DFT results

## TiPdGe (space group P6̄2m), r2SCAN-optimized geometry
r2SCAN + spin-orbit coupling + Boltzmann transport with a constant mean free path results
remark: the same calculation in r2SCAN missed its lab check; the mean Hall coefficient's sign depends on the scattering that is assumed
ordinary Hall coefficient R0 at 295 K in a weak field parallel to a (negative for electron-like carriers): -4.50 ×10⁻¹⁰ m³/C
low-field ordinary Hall coeff. (295 K, B ∥ c, n-type negative): 2.95 ×10⁻¹⁰ m³/C
ordinary RH at 295 K (low-field limit, directional average, negative if electron-like): -2.02 ×10⁻¹⁰ m³/C

## the gas-phase dissociation LaCl2Br → LaCl2 + Br
PBE0-D3(BJ)//ωB97X-D3(BJ) results
remark: not checked against measurements
BDE(0 K): 4.63 eV

## amorphous In-Ga-Zn oxide (In:Ga:Zn = 10:1:1), In atom (bonded to 5 O; 3.22 Å from the defect) at an O vacancy holding one H (charge -1; as H on metal; the missing O was bonded to 4 In; nearest metals In at 2.2 Å, In at 2.4 Å, In at 2.5 Å, In at 2.6 Å and In at 2.6 Å)
r2SCAN results
remark: not checked against measurements; a learned potential made the glass; it may ionize in a larger cell; metals trap two of the electrons, and in HSE06 such forms are almost never as stable as charge +1; without the cell's charged background, about 0.2 eV higher per unit of positive charge; with the core hole its sign may differ
In 1s BE shift (initial state only) vs. mean In BE of the defect-free film: -0.15 eV
initial-state ΔBE(In 1s) vs. the same atom without the defect: 0.04 eV

## ZnInGaO₄ (space group R3m), Na replacing In (NaIn), ordered structure, charge state -2, phonon-carrier scattering neglected, defect concentration 1×10²⁰ cm⁻³, directionally averaged
r2SCAN + T-matrix and Boltzmann transport results
remark: this method missed its lab check on dopants that give free carriers; the defect's scattering is probably a little low; the change in the bonds probably reaches beyond the atoms calculated; the real, disordered material conducts heat much less well
phonon thermal conductivity at 300 K with defect-induced force-constant changes but no mass difference: 19.9 W m⁻¹ K⁻¹

## dehydrated amorphous SiO₂ with strained, exposed Si sites and 1.4 free OH/nm², surface Si atom (bonded to 3 O, and to O of the adsorbate; 1.5 Å below the adsorbate-free surface's top heavy atom) beside reacted HCOOH (split into CHO2 (on Si) and H (on O)), coverage 0.69 × 10¹⁴ cm⁻²
r2SCAN on r2SCAN+rVV10 geometries results
remark: one small patch, and a learned potential made the glass; the surface is metastable, as it has a lower form; other products may be lower
Bader atomic charge q(Si) in the electronic ground state: 3.23 e
final-state Bader charge of Si, including the core-hole charge: 3.48 e

## tetragonal P42/nmc phase of Hf₀.₅Zr₀.₅O₂ with Gd (6.25% of cation sites) and Ga (6.25% of cation sites), charge-balanced by vacancies on 3.12% of the O sublattice, relaxed lattice parameters and positions (zero stress), one Hf₁₄Zr₁₄Gd₂Ga₂O₆₂ SQS, no configurational averaging
LDA results
remark: the same calculation in r2SCAN+rVV10 missed its lab check
mean strain-clamped static permittivity, electronic plus ionic: 30.2
smallest principal value of εr^S (static): 26.5
intermediate principal value of the clamped static dielectric tensor: 28.2
largest eigenvalue of the static dielectric tensor at fixed strain: 36.0

## wet-etch step in which HF in water breaks the Ga-O bond of the Ga₂O₃ cluster model Ga(OH)₂(H₂O)-OGa(OH)₂(H₂O), explicit solvation by 3 further H2O, 1 mol dm⁻³ etchant, mechanism in which the metal first coordinates the new ligand
r2SCAN-D4/SMD//B3LYP-D4 results
remark: this method missed its lab check; the metal has fewer neighbors than in many solids, so may react far more easily than its film; the metal may hold too few waters; ωB97M-V's barriers on metals are below measured ones; forms with a further bridge, which can be much lower, were left out
effective activation Gibbs energy at 25 °C (maximum rise above the lowest preceding minimum, reactants included): 31.0 kJ mol⁻¹
per-bond log10 TST rate (rate in s⁻¹) for 1 M etchant at T = 25 °C: 7.4

## SiH2(NHtBu)2 adsorbed on hydroxylated anatase TiO2(001), with 4.7 terminal OH per nm², non-dissociative adsorption, θ = 0.39 nm⁻²
RPBE-D3//r2SCAN+rVV10 results
remark: not checked against measurements; the real surface's reconstruction is left out; at best metastable, as a reacted form is lower in r2SCAN+rVV10
adsorption energy (negative if bound): -1.09 eV

## Si, substitutional S dopant (SSi), most favourable atomic arrangement for each defect charge
HSE06 results
relaxation volume of the defect with charge +1, electron chemical potential at the VBM: -0.3 Å3
ΔV_rel (q = +1, EF = EC): -3.2 Å3
strain derivative of the defect formation energy, dE_f/dε, for biaxial tension in the (001) plane, q = +1, EF at the VBM: 2 meV/%
dE^f/dε under [110] uniaxial tension, charge state +1, EF = EV: 1 meV/%

## 4-atom Mo nucleus on F-covered α-Al₂O₃(0001) with an areal density of 15.3 bridging F atoms per nm², most stable flat-lying geometry
r2SCAN+rVV10 results
remark: the flat form isn't level
r_min(Mo-Mo) within the cluster: 2.10 Å
minimum distance to surface F atoms: 2.80 Å
Σq_Bader over the cluster atoms: 0.13 e
μ_spin(cluster), Hirshfeld: 0.0 μB
cluster/support interaction energy with the isolated cluster kept at its adsorbed geometry (positive for attraction): 0.53 eV

## Ru(acac)3 adsorbate on the (0001) face of Ru bearing an adlayer of 7.5 hydrogen atoms per square nanometer, 1.59 nm² cell, acac: acetylacetonate
RPBE//rev-vdW-DF2 results
remark: the same calculation in rev-vdW-DF2 missed its lab check on clean surfaces
adsorption energy E_ads (negative = bound): 1.55 eV
shift in adsorption energy vs. the clean surface (positive if weaker): 0.49 eV

## the gas-phase dissociative electron attachment e⁻ + PtF4 → PtF3 + F⁻
r2SCAN-D4//ωB97X-D3(BJ) results
remark: not checked against measurements
thermodynamic threshold energy at 0 K: 0.28 eV